Calculated properties

trigonal NiGa2Se4 in P-3m1 by r2SCAN+rVV10 → formation energy per atom -0.6 eV atom⁻¹
tetragonal ZnIn4Ga in I422 by r2SCAN → 4s orbital population per Ga atom (occupied states) 1.3, occupied Ga 4s band centre relative to EF -5.89 eV, 4p orbital population per Ga atom (occupied states) 2.3, occupied Ga 4p band centre relative to EF -3.93 eV